DFT results

Task: estimate the DFT (r2SCAN) result for Pd-site Hf (Hf(Pd)) in cubic palladium diselenide (substitution level 1/8).
Answer: lattice constant a 6.274 Å, mean distance from the doped site to its 6 nearest neighbours 2.666 Å and change in volume per atom 1.778 %

Q: What does hybrid DFT (HSE06) give for a neutral Ge-on-Ni antisite defect (Ge(Ni)) (site 2 of 4) in Ti5Ni5Ge6 in No. 6 (supercell size: 32 atoms)?
A: The density of states within about 0.4 eV of the Fermi level is 0.380 states/eV per atom.

Task: estimate the PBEsol+SOC result for the (0 0 1) CeAgSi2 surface in No. 63 (6.2 Å thick film).
Answer: net magnetic moment 0.20 μB per atom

Q: What does rev-vdW-DF2 give for Ta2AlC MAX phase in No. 194?
A: The density of states within about 0.4 eV of the Fermi level is 0.317 states/eV per atom.

Q: What does hybrid DFT (HSE06) give for Ba2ZrTiN4 in No. 99?
A: The computed widest gap near the Fermi level is 1.918 eV and the computed gap between filled and empty levels is 1.918 eV.

Task: estimate the DFT (r2SCAN) result for Mn-site Fe (Fe(Mn)) in Y2MnNi4P3 in No. 115 (substitution level 1/4).
Answer: lattice constant a 3.864 Å, lattice constant c 9.568 Å, mean distance from the doped site to its 4 nearest neighbours 2.294 Å and change in volume per atom -0.505 %

Task: estimate the hybrid DFT (HSE06) result for the (1 1 0) MnAgZn surface in No. 129 (3.9 Å thick film).
Answer: density of states within about 0.2 eV of the Fermi level 0.469 states/eV per atom

Task: estimate the DFT (r2SCAN) result for Ir2NiGe4 in C2/m.
Answer: volume 16.6 Å³ per atom

Q: What does DFT (LDA) give for Ti2ZnO in No. 63?
A: The density of states within about 0.2 eV of the Fermi level is 0.746 states/eV per atom.

Q: What does PET-OMat-S (machine-learned potential) give for Se substituting for P (site 4 of 5) in Nb8AsP7 in Amm2 (1 in 14)?
A: The substitution energy is 0.55 eV.

Task: estimate the HSE12s result for Zr2TiMoC4 in No. 160.
Answer: density of states within about 0.4 eV of the Fermi level 0.190 states/eV per atom

Q: What does DD-r²SCANH give for a neutral O interstitial in PbCd3S4 in Pm (32-atom cell)?
A: The computed widest gap near the Fermi level is 1.250 eV and the computed gap between filled and empty levels is 0.511 eV.

Q: What does r²SCAN+rVV10 give for the (1 0 0) BaRuP surface in No. 129 (4.0 Å thick film) (remark: doubtful)?
A: The density of states within about 0.2 eV of the Fermi level is 1.020 states/eV per atom.

Q: What does DFT-PBEsol give for Cl substituting for O in Ba2MgMoO6 in Fm-3m (1 in 24) (remark: doubtful)?
A: The net spin moment of the cell is 0.319 μB and the largest spin moment on one atom is 0.084 μB.

Task: estimate the DFT (r2SCAN) result for Ca-site Ta (Ta(Ca)) (next to 6 Ge) in CaInGe in No. 194 (6.25% Ta-doped).
Answer: lattice constant a 4.417 Å, lattice constant c 17.86 Å, mean distance from the doped site to its 6 nearest neighbours 2.813 Å and change in volume per atom -0.580 %

Task: estimate the DD-r²SCANH result for O-site P (P(O)) (site 4 of 5) in Na2H4NiSe2O10 in No. 2 (substitution level 1/20).
Answer: computed widest gap near the Fermi level 3.520 eV, computed gap between filled and empty levels 3.520 eV, net spin moment of the cell 5 μB and largest spin moment on one atom 1.830 μB

Q: What does DFT-PBEsol give for In-site Ga (Ga(In)) in Fe7InN2 in No. 225 (substitution level 1/4)?
A: The density of states within about 0.4 eV of the Fermi level is 1.109 states/eV per atom, the spin polarisation near the Fermi level is -24.89 %, the net spin moment of the cell is 44.49 μB and the largest spin moment on one atom is 3.032 μB.

Task: estimate the DFT (r2SCAN) result for ScZr3In3 in P63/m.
Answer: formation energy -0.33 eV per atom

Task: estimate the optB88-vdW result for a freestanding sheet of Mo2ReSSe5 in No. 8 (1 layer thick) (remark: doubtful).
Answer: work function 4.25 eV

Task: estimate the DFT (r2SCAN) result for Zr5NiSb3 in No. 193.
Answer: density of states within about 0.4 eV of the Fermi level 0.624 states/eV per atom

Task: estimate the PET-MAD-S 1.6 (machine-learned potential) result for KNa2Ga3Te6 in No. 12 (remark: doubtful: the cell and its end members may not have kept one structure).
Answer: energy of mixing from NaGaTe2 and KGaTe2 in the R-3m structure 9.807 meV/atom

Task: estimate the hybrid DFT (HSE06) result for Pt3Ge2 in Cmcm.
Answer: density of states within about 0.4 eV of the Fermi level 0.301 states/eV per atom

Q: What does DFT (r2SCAN) give for Mg-site Cd (Cd(Mg)) in Mg2AuAg in No. 123 (substitution level 1/16)?
A: The substitution energy is 0.49 eV.

Q: What does rev-vdW-DF2 give for Mn3ZnC in Pm-3m?
A: The density of states within about 0.4 eV of the Fermi level is 0.951 states/eV per atom, the spin polarisation near the Fermi level is -21.77 % and the largest spin moment on one atom is 1.788 μB.
As measured, Mn3ZnC (Pm-3m) has an ordered moment of 1.6 μB (cubic, for Mn, ferromagnetic cubic phase, between 233 K and 380 K).

Task: estimate the DFT (r2SCAN) result for In-site Cd (Cd(In)) in Rh7In in No. 225 (substitution level 1/4).
Answer: density of states within about 0.4 eV of the Fermi level 1.038 states/eV per atom

Q: What does hybrid DFT (HSE06) give for BaPbAl4O8 in No. 6?
A: The formation energy is -2.91 eV per atom.

Task: estimate the PET-OMat-S (machine-learned potential) result for Si-site Ga (Ga(Si)) (9-fold site) in LaPd6Si4 in No. 187 (substitution level 1/12).
Answer: substitution energy 0.10 eV

Task: estimate the rVV10 result for Ge-site Ru (Ru(Ge)) in Bi2Ge3O9 in No. 176 (substitution level 1/6).
Answer: substitution energy 3.09 eV

Task: estimate the DFT (r2SCAN) result for FePt4Ni3 in No. 139.
Answer: lattice constant a 3.840 Å and lattice constant c 14.44 Å

Q: What does SevenNet-0 (machine-learned potential) give for a neutral Al-site vacancy (V(Al)) in La2Au2Al in No. 127 (30-site supercell, all Δμ = 0 relative to the elemental phases) (remark: doubtful: it relaxed to a cell whose proportions differ from the given one's by over 8%)?
A: The formation energy is 0.87 eV.

Q: What does DFT-PBEsol give for Sr8In2P in P-1?
A: The density of states within about 0.4 eV of the Fermi level is 0.905 states/eV per atom.

Q: What does DFT-PBEsol give for NbMo2 in No. 227?
A: The density of states within about 0.4 eV of the Fermi level is 1.071 states/eV per atom and the highest zone-centre vibration of the computed cell is 366.2 cm⁻¹.